Simulation summary

1. bare NiSi (010) substrate (Pnma axes, b < a, c), Cl atom (in AlCl2; bonded to Al, and to Ni of the surface) of reacted AlMeCl2 (split into AlCl2 (on Ni and Si) and CH3 (on Si)), 0.89 nm⁻² coverage: r²SCAN+rVV10 (remark: the thin slab distorts; the surface is metastable, as it has a lower form; other products may be lower) bonded Cl–Al distance 2.23 Å, interatomic distance of the Cl-Ni bond (adsorbate to substrate) 2.41 Å, z − z(top heavy atom of the adsorbate-free surface) 2.4 Å
2. bare CoSi2(111), ending in a Si-Co-Si trilayer, Cl atom (bonded to Al, and to Si of the surface; one of 2 alike) of intact adsorbed AlCl3, coverage 0.91 per nm²: r²SCAN+rVV10 bonded Cl–Al distance 2.29 Å, interatomic distance of the Cl-Si bond (adsorbate to substrate) 2.34 Å, z − z(top heavy atom of the adsorbate-free surface) 2.3 Å